First-principles data

| crystal | space group | theory | shear modulus μ [GPa] | tensile modulus [GPa] | Poisson ratio | ρ [g/cm³] | K [GPa] | universal elastic anisotropy index |
|---|---|---|---|---|---|---|---|---|
| LaPd₅In₂ | No. 71 | r2SCAN | 16.5 | 47.1 | 0.43 | 9.51 | 108 | 21 |